DFT-PBEsol run on Gd2ZrO5 (gadolinium zirconium oxide) (Cmcm), (0 0 1) surface plane, 5.4 Å film finished: CBM depth below vacuum = 1.51 eV
DFT-PBEsol run on CdHgSeTe (R3m), (11-20) surface plane, 6.7 Å film finished: CBM depth below vacuum = 4.34 eV
DFT-PBEsol run on InGa3N2As2 (P3m1), (11-20) surface plane, 7.2 Å film finished: CBM depth below vacuum = 4.37 eV
r2SCAN+D3(BJ) run on Cs2SnBrI3 (Immm), (1 0 0) surface plane, 8.6 Å film finished: CBM depth below vacuum = 3.13 eV